First-principles data

Within PBEsol on HSE06 geometries, substitutional Cd on the Ga site adjacent to substitutional Ge on the Ga site in gallium nitride (GaN) (charge +1, spin 1/2, about C1 symmetry, nucleus: N with 3 Ga at 1.94 to 1.95 Å and 1 Cd at 2.27 Å, with the most spin) is found to have an isotropic ¹⁴N hyperfine coupling a of 8.20 MHz, an axial ¹⁴N hyperfine coupling b (A∥ = a + 2b) of 12.6 MHz, a quadrupole coupling eQVzz/h of ¹⁴N of 1.17 MHz and a net spin on the atom (in its Voronoi cell) of 0.265 electrons.

Within r2SCAN+rVV10, an isolated Os adatom on the bare AlN(10-10) surface (remark: functionals disagree on its spin) is found to have a distance to the nearest N atom (at its lowest site) of 2.08 Å, a height above the clean surface's outermost atom (at its lowest site) of 1.40 Å, a Bader charge (at its lowest site) of -0.44 e and a magnitude of its Hirshfeld spin moment (at its lowest site) of 0.00 μB.

decomposition of SiH3N(CH3)2* to N(CH3)2* + SiH3* on t-MoSi2(112) with Si termination and a precoverage of 8.1 CO/nm² (1.24 nm² cell) was studied in rev-vdW-DF2 (remark: this method missed its lab check on clean surfaces' barriers; the surface itself rearranges; the layer rearranges into a lower form than its reference; the layer has a lower arrangement that the search missed; counts from the reactant's rearranged layer; the top may be too high, as its layer is in a higher form than the reactant's; may include a further rebuilding of the surface), where its activation barrier from the adsorbed reactant equals 2.33 eV.

An O atom (bonded to 3 In; 3.70 Å from the defect) at an O vacancy (charge +2; the missing O was bonded to 3 In; nearest metals In at 2.1 Å, In at 2.1 Å, In at 2.7 Å, Zn at 3.0 Å and In at 3.8 Å) in amorphous In-Zn oxide (In:Zn = 5:1) was studied in r²SCAN (remark: not checked against measurements; a learned potential made the glass; without the cell's charged background, about 0.2 eV higher per unit of positive charge; with the core hole its sign may differ), where its initial-state O 1s binding-energy shift (relative to its element's mean in the defect-free film) equals 0.33 eV and its initial-state O 1s binding-energy shift (relative to the same atom without the defect) equals 0.15 eV.